At the r²SCAN level, a germanium-on-antimony substitution (9-fold site) in Pd2Sb (Cc, monoclinic) (site fraction 1/12) shows a lattice constant a of 3.436 Å, a lattice constant b of 17.46 Å, a lattice constant c of 6.951 Å, a mean distance from the doped site to its 9 nearest neighbours of 2.638 Å and a change in volume per atom of -1.164 %. At the r²SCAN level, Ge substituting for Ga in AuGa2Se4 (P-42m) (1 in 8) shows a lattice constant a of 5.353 Å, a lattice constant c of 6.142 Å, a mean distance from the doped site to its 4 nearest neighbours of 2.392 Å and a change in volume per atom of 0.378 %. At the r²SCAN level, Zr substituting for La in Ba3Mg4La (P4/mmm) (1 in 4) shows a lattice constant a of 4.104 Å, a lattice constant c of 17.93 Å, a mean distance from the doped site to its 8 nearest neighbours of 3.112 Å and a change in volume per atom of -3.152 %. According to r²SCAN, an indium-on-manganese substitution in orthorhombic MnAl6 (site fraction 1/4) has a lattice constant a of 7.471 Å, a lattice constant b of 6.611 Å, a lattice constant c of 8.917 Å, a mean distance from the doped site to its 10 nearest neighbours of 2.804 Å and a change in volume per atom of 5.272 %. According to HSE06, Y3VO7 (C222_1, orthorhombic) has a lattice constant a of 7.477 Å, a lattice constant b of 10.27 Å and a lattice constant c of 7.225 Å. At the r²SCAN level, a nitrogen-on-carbon substitution (next to 2 Ta and 4 Ti) in Ti5Ta3C4 (Cm, monoclinic) (site fraction 1/8) shows a lattice constant a of 10.54 Å, a lattice constant b of 6.106 Å, a lattice constant c of 6.061 Å, a mean distance from the doped site to its 6 nearest neighbours of 2.118 Å and a change in volume per atom of -0.765 %. According to r²SCAN, Cd5Se4Te (I-4, tetragonal) has a lattice constant a of 9.827 Å and a lattice constant c of 6.218 Å. According to r²SCAN, Ca2Ga5Al3 (P-4m2, tetragonal) has a lattice constant a of 4.333 Å and a lattice constant c of 10.79 Å.